compound & case & theory & quadrupole coupling eQVzz/h of ⁶⁹Ga [MHz] & field-gradient asymmetry η & net spin on the atom (in its Voronoi cell) [electrons] & net s spin on the atom (in its PAW sphere) [electrons] & net p spin on the atom (in its PAW sphere) [electrons] & net d spin on the atom (in its PAW sphere) [electrons] \\
\hline
wurtzite GaN & F-Fe pair (F$_{\mathrm{i}}$–Fe$_{\mathrm{Ga}}$), charge -1, spin 5/2, about Cs symmetry, nucleus: Ga with 4 N at 1.91 to 1.95 Å, 3.2 Å from the atom with the most spin, mean of 2 alike & DFT-HSE06 & -7.82 & 0.22 & 0.007 & 0.001 & 0.003 & 0.003 \\